With r²SCAN+rVV10, we obtain for La4Y11S22 [C2/m] an equilibrium crystal shape (ECS) elongation of 1.05, a flatness of the Wulff polyhedron of 1.018, a surface area fraction of the dominant form on the equilibrium crystal shape of 19 %, a surface energy weighted by Wulff facet area fractions of 0.91 J/m^2, a formation energy E_f of 5 nm NPs of -2.302 eV per atom and a particle sphericity from the Wulff construction of 0.92.
With r²SCAN, we obtain for TlNb6Te8 [P-3] a magnetic moment of 0.0 μB/atom.
Calculations on the (113) surface plane of FeNi9Ga2 [P4/mmm] with r²SCAN yield a surface formation energy of 2.0 J/m^2.
Calculations on the (010) surface of Ag2CdSnTe3S [Cm] with r²SCAN (remark: on (010), C next to Cd, H to Cd and S) yield a CH4 dissociation barrier relative to the adsorbed molecule at the r2SCAN level of 2.17 eV, a ΔE‡_diss from CH4(g) (r²SCAN) of 2.028 eV and a CH4 dissociation TS energy (r2SCAN) of 2.03 eV.
With the study of doping limits (r²SCAN, against HSE06's band edges), we obtain for Ce3Zr5O16 [C222] an n-type Fermi-level pinning position below the conduction band edge of -0.61 eV and a p-type doping limit above the VBM of 1.74 eV.
Calculations on pyrochlore Y2Zr2O7 with G0W0 from r²SCAN (with r²SCAN's spin-orbit coupling added) yield a calculated direct bandgap Eg,dir (G0W0 with SOC) of 4.96 eV and a calculated ΔEg (direct minus fundamental, SOC-corrected G0W0) of 0.02 eV.
With r²SCAN, we obtain for HoNiBi [F-43m] a formation energy of -0.8 eV per atom.
Calculations on YHf2N3 [P6_3/mmc] with r²SCAN yield a magnetic moment of 0.0 μB/atom.
With r²SCAN, we obtain for YFe [Cmcm] a magnetic moment of 0.0 μB/atom.
Calculations on a neutral vacancy on the O sublattice in Ba2Bi2O5 [P2_1/c] with r²SCAN yield a net moment change per monovacancy (ΔM_vac) of 0.00 Bohr magnetons.
With r²SCAN, we obtain for the (131) surface of SmNiSi3 [Cmmm] (no spin) a surface formation energy of 1.4 J/m^2.
With r²SCAN, we obtain for Lu2Se3 [Fddd] a G-modulus of 33 GPa and a Young's modulus (Y) of 80 GPa.
Calculations on Fe3(SO4)4·14H2O [P-1] with r²SCAN+rVV10 yield a bulk modulus B of 35 GPa.
Calculations on Au3TaTe4 [P-43m] with HSE yield a calculated smallest direct gap of 1.96 eV and a calculated SOC-corrected band gap of 1.66 eV.
With r²SCAN, we obtain for Y3In5 [Cmcm] a bulk modulus B of 63 GPa.
With r²SCAN, we obtain for Cu at infinite dilution in WNi4 [I4/m] a ΔH_sol(Cu) of 0.23 eV, a heat of solution of copper at its solubility limit of 0.23 eV, a relaxation volume of the Cu solute of 1.1 Å^3 and a ΔH_sol(saturation) − ΔH_sol(elemental reference) of 0.00 eV.